Calculated properties

* Sb2Te3 in Pnma: PET-OMat-S+D3(BJ) (machine-learned potential) incompressibility 28 GPa [lab value: Sb2Te3 (R-3m): bulk modulus = 44.8 GPa (single crystal)]
* half-Heusler BiPtLa in F4̄3m: GGA-PBEsol cell volume per atom 27.0 A^3/atom
* hexagonal NbAs₂ in P6₄22: r²SCAN N(E) within ~0.2 eV of EF 0.528 states/eV per atom
* rhombohedral Bi₂CdK₂Rb₂ in R3̄m: GGA-PBEsol electron effective mass m* 0.17 m0